Calculated properties

Calculations on Ta12MoO33 (C2, No. 5) with DFT (r2SCAN) yield an E_form of -3.02 eV per atom. Calculations on orthorhombic GeS (Pnma) with DFT (r2SCAN) yield an E_form of -0.26 eV per atom. As measured, it has a formation enthalpy of -69 kJ/mol (298 K). Calculations on PbVO4 (Pnnm, No. 58) with r2SCAN+U yield an E_form of -1.87 eV per atom. With DFT (r2SCAN), we obtain for Mn2GeO6 (Cmmm, No. 65) an E_form of -1.94 eV per atom.